Calculated properties

Task: estimate the r²SCAN with semicore states result for a Ga atom (bonded to 5 O at 1.83 to 2.06 Å) in amorphous InGaZnO4 of low density (5.53 g/cm³) (defect-free, quenched sample 6) (remark: such values missed their lab check; a learned potential made the glass).
Answer: C_Q(⁷¹Ga) -17.2 MHz

Q: What does transition-state theory on optB88-vdW//r²SCAN+rVV10 give for (cyclopentadienyl)tris(dimethylamido)hafnium adsorbed on a full inhibitor layer of 1,2,4-triazole (bound by triazole + OH* → C2H2N3* + H2O; 3.4 per nm²) on amorphous SiO2 with 4.1 OH per nm² (1.45 nm² cell, gas at 10 Pa) (remark: not checked against measurements; one patch of a glass that a learned potential made; the slab has a lower form; with estimated vibrations)?
A: The log10 of the equilibrium fractional coverage of the molecular (non-dissociated) precursor state at 250 °C, ignoring its reactions is -5.1.

Task: estimate the PBEsol on rescaled r²SCAN geometries result for a free-standing 0.81 nm diameter [010] nanowire of TiSi2 (Fddd) (with a the shortest axis and c the longest, 30 atoms per repeat, as Ti10Si20, 300 K, current along the wire) (remark: not checked against measurements; partly reconstructed from the ideal cut; functionals differ widely on its moments; very sensitive to the Fermi level).
Answer: ballistic Landauer conductance 1.83 G₀, ballistic conductance per unit cross-sectional area 0.281 ×10¹⁵ S/m², bulk-normalized ballistic conductance per area 0.470, bulk-normalized conductivity (CRTA, same τ as bulk) 0.142 and G↑/(G↑ + G↓) in the ballistic limit (↑ = majority spin) 54 %

Q: What does r²SCAN give for an O atom (bonded to 2 In and 1 Ga; 3.85 Å from the defect) at interstitial H (charge +1; as a hydroxyl; nearest metals Ga at 2.7 Å, In at 2.8 Å, In at 2.8 Å, In at 2.8 Å and Zn at 2.9 Å) in amorphous In-Ga-Zn oxide (In:Ga:Zn = 3:1:2) (remark: not checked against measurements; a learned potential made the glass; includes a lasting rearrangement of the glass; without the cell's charged background, about 0.2 eV higher per unit of positive charge; with the core hole its sign may differ)?
A: The O 1s XPS binding energy shift (initial-state approximation) referenced to the mean of all O sites in the defect-free film is 0.35 eV and the O 1s BE shift (initial state only, same atom, defective minus pristine) is -0.11 eV.

Task: estimate the HSE result for H_i in the interfacial region of Si₃N₄ on Si(001) (0.2 Å into the Si from interface 2, bonded to 1 N at charge +1, bonded to 1 Si at charge -1) (remark: one site in one model; one charge is only metastable; includes a wider rearrangement of the stack; its depth differs with its charge; this method missed its lab check; includes rebonding).
Answer: offset ΔQ of the potential energy minima in the configuration coordinate diagram, +1/-1 10.2 amu^½ Å

Task: estimate the ωB97X-D3(BJ) result for gaseous W(CF3)F5⁺ (doublet, rearranged, cation of: pentafluoro(trifluoromethyl)tungsten).
Answer: W partial atomic charge (Hirshfeld) 1.08 e and Hirshfeld Nα − Nβ for the W atom 0.78

Q: What does B3LYP-D4/C-PCM give for the third intermediate in the aqueous cleavage of the Si-O bond of Si(CH3)(OH)2-OSi(OH)3 (a cluster model of a low-k organosilicate) by HF with H3O⁺ (3 further explicit waters, etchant at 1 mol/L, its parts already together, associative path; at this point: adduct)?
A: The interatomic distance r(Si-O) for the bond to the departing group is 2.029 Å, the new Si–F bond length is 1.695 Å and the angle between the newly bound group and the leaving group at the reaction center is 173 °.

Q: What does CCSD(T)//PBE0-D3(BJ) give for the gas-phase reaction SiH3(tBu) → SiH4 + Me2C=CH2 (remark: not checked against measurements)?
A: The enthalpy of activation, ΔH‡, at T = 298 K for one step is 364.5 kJ/mol.

Q: What does r²SCAN+rVV10 give for Ru/Cu(100) (single adatom, 3% biaxial tensile strain)?
A: The closest Cu separation at the diffusion saddle point (lowest-barrier hop) is 2.34 Å, the adatom height at the transition state of the easiest hop, relative to the clean surface's outermost atom is 1.68 Å, the Bader charge at the saddle point for the most favorable hop is 0.06 e and the adatom local spin magnetic moment, magnitude, by Hirshfeld analysis at the saddle of the minimum-barrier hop is 2.58 μB.

Q: What does PBEsol on r²SCAN+rVV10 geometries give for a slab model of the tetragonal HfO₂ (112) surface (P42/nmc, free-standing, 8 cation layers) (indexed on a 3.6 × 3.6 × 5.2 Å cell, with 1 × (3 O replaced by 2 N) on each face per 36 Å² cell) (remark: not checked against measurements)?
A: The bulk energy difference ΔE, parent phase minus monoclinic (P21/c) phase is 134.8 meV per cation.

Task: estimate the harmonic transition-state theory on rev-vdW-DF2 result for the H-transfer step from adsorbed CH₃CH(CH₃)O to the Mo(110) surface, CH₃CH(CH₃)O* → CH₃C(CH₃)O* + H* (remark: this method missed its lab check on barriers).
Answer: log10 k_fwd (s⁻¹) at 200 °C 5.9, log10 k_fwd (s⁻¹) at 300 °C 7.1, log10 k_fwd (s⁻¹) at 400 °C 8.0 and common logarithm of the rate constant of the back reaction in s⁻¹ per site, at 300 °C and unit coverages 6.1

Q: What does ωB97X-D3(BJ) give for the transition state of the gas-phase protolysis GeCl4 + HI → GeCl3I + HCl (singlet path)?
A: The imaginary frequency magnitude is 629 cm⁻¹, the additional inter-reactant Cl–I bond distance is 3.22 Å, the Cl–I Mayer BO (additional inter-reactant bond) is 0.13 and the Σq_Hirshfeld (atoms of reactant 1) is 0.00 e.

Task: estimate the r²SCAN result for the Ni vacancy in Ni₃Si (#221) (remark: not checked against measurements; uses lower magnetic states in which it wasn't relaxed).
Answer: volume of migration 2.2 Å³, attempt frequency from Vineyard theory 19 THz and magnitude of the imaginary frequency at the saddle point 4.0 THz

Q: What does B2GP-PLYP-D3(BJ)//ωB97X-D3(BJ) give for the gas-phase dissociative electron attachment e⁻ + nOctSH → CH3CH2CH2CH2CH2CH2CH2 + CH2SH⁻ (parent molecule: 1-octanethiol) (remark: not checked against measurements)?
A: The thermochemical threshold at 0 K is 2.97 eV.

Task: estimate the HSE result for interstitial Ag in α-Al₂O₃ (#167) (in the lowest form on its migration path) (remark: a rival form or path lies close; not checked against measurements).
Answer: lowest principal value of the defect elastic dipole, q = +1, Fermi energy at the valence-band maximum (expansion positive) 26.8 eV, elastic dipole tensor, middle principal component, q = +1, EF at VBM, positive if the defect expands the lattice 30.5 eV and largest eigenvalue of the defect force-dipole tensor at charge +1, with the Fermi level at the valence band edge (positive when the defect expands the lattice) 49.6 eV

Task: estimate the RPBE ΔSCF on r²SCAN+rVV10 geometries result for a surface Ir atom (bonded to H and 9 Ir; level with the adsorbate-free surface's top heavy atom; one of 4 alike) beside reacted GeH4 (split into GeH (on Ir) and 3 × H (on Ir)) on Ir(111) (clean surface) (coverage 0.98 per nm²) (remark: its lab check passed, but had no case like this; other products may be lower).
Answer: Ir 4f7/2 core-level binding energy relative to EF (calibrated against one experimental peak) 60.36 eV and binding energy offset of the iridium 4f7/2 photoemission peak from the substrate's own peak -0.44 eV

Q: What does ωB97M-V//ωB97X-D3(BJ) give for the reaction AlH₂(OH₂)(g) + e⁻ → AlH₂(g) + H₂O⁺(g) + 2e⁻ (remark: not checked against measurements)?
A: The thermochemical threshold at 0 K is 13.07 eV.

Task: estimate the r²SCAN on r²SCAN+rVV10 geometries result for the reaction Si-N + NH3 → Si-NH2 + H-N of one molecule with one Si-N bond in a-Hf₂Si₂O₅N₂ (lowest found in a search over such bonds) (remark: barely checked against measurements; a learned potential made the glass; probably about 0.2 eV too low, to judge by coupled cluster on molecules; the search is unsure in glasses with a metal; a higher saddle may lie on the way).
Answer: energy of the transition state with respect to the separated reactants (free molecule and glass) 0.12 eV

Task: estimate the HISS result for an O vacancy in amorphous In-Zn oxide (In:Zn = 2:1) (168-atom sample no. 6, Fermi level at the conduction band minimum, against ½O2) (remark: a learned potential made the glass; not checked against measurements).
Answer: formation plus migration energy for long-range diffusion, from the lowest-energy site, charge state +2 3.54 eV

Q: What does rev-vdW-DF2 give for CH₂C(CH₂)NH₂* → CH₂C(CH₂)NH* + H* on the Si-terminated CoSi₂(111) surface (remark: not checked against measurements)?
A: The reaction energy with each species adsorbed separately is -0.13 eV.

Q: What does HSE06 on r²SCAN+rVV10 geometries give for HfO₂ in the orthorhombic Pbcn structure with 3.12% Be on the cation sublattice and 1.56% charge-compensating vacancies on the O sublattice (stress-free, one quasi-random Hf31BeO63 cell) (remark: not checked against measurements)?
A: The highest occupied level relative to that of the polar Pca2_1 phase, aligned at the anions is -0.26 eV and the conduction-band-minimum shift from the polar Pca21 phase's value, anion-aligned is 0.09 eV.

Task: estimate the DFT-LDA result for polar orthorhombic (Pca21) ZrO2 with Ga on 6.25% of the cation sites and Ta on 6.25% of the cation sites (stress-free, one quasi-random Zr28Ga2Ta2O64 cell) (remark: not checked against measurements).
Answer: orientationally averaged ε∞ 5.51

Task: estimate the rev-vdW-DF2 on r²SCAN+rVV10 geometries result for one Ar atom in a-Si₃N₄ (at one cell's lowest site, centred 2.69 Å from the nearest atom of the undisturbed glass, closest contact Ar to N 2.77 Å) (remark: not checked against measurements; a learned potential made the glass).
Answer: solution energy E_sol (gas-phase reference, negative = bound) 0.99 eV

Q: What does r²SCAN give for the O₂ interstitial in amorphous Ga-Zn oxide with a cation ratio of Ga:Zn = 1:5 (charge -1, as a superoxide ion, with O bonded to Zn at 2.05 Å, and O bonded to Zn at 2.02 Å) (remark: a learned potential made the glass)?
A: The O–O bond distance is 1.333 Å, the highest defect-mode frequency in the harmonic, fixed-host approximation is 1174 cm⁻¹ and the mean Bader atomic charge QB of the specified O atoms is -0.40 e.